First-principles data

- orthorhombic Ru2VO6 [Cmmm, no. 65]: SevenNet-l3i5 (machine-learned potential) (remark: doubtful: it relaxed to a cell whose proportions differ from the given one's by over 8%) shear modulus (Hill average) 65.01 GPa, Young's modulus (Hill average) 173.5 GPa, energy relative to the P42/mnm order 3.198 meV/atom, Poisson's ratio (Hill average) 0.334, longitudinal speed of sound in a polycrystal 6.580 km/s, transverse speed of sound in a polycrystal 3.282 km/s
- Li2BaAsP [I4mm]: SCAN hole mass (harmonic mean over directions) 0.436 m_e
- RbLiGeF6 [P312], +3% biaxial strain in the (11-20) plane: HSE strain normal to the (11-20) plane -2.106 %
- NiCu6Al7 [P2/m]: BEEF-vdW volume 13 Å³/atom